At the GGA-PBEsol level, a perovskite superlattice with BaTiO3 and BaSnO3 layered parallel to the (001) plane (period of 1 + 1 cation planes, relaxed to zero stress) (remark: not checked against measurements) shows a ΔE vs. 0.5 BaTiO3 (perovskite) + 0.5 BaSnO3 (perovskite) of 1.1 meV per formula unit.